Calculated properties

HSEsol run on ScCu₂InO₄ (#164), Mg-on-Cu substitution, 12.5% Mg-doped (remark: doubtful) finished: net spin moment of the cell = 0.500 μB, largest spin moment on one atom = 0.040 μB
r2SCAN+D3(BJ) run on GaAl₄P₅ (#8), neutral vacancy on the P sublattice (site 2 of 5), 30 atoms/cell (remark: doubtful) finished: net spin moment of the cell = 1 μB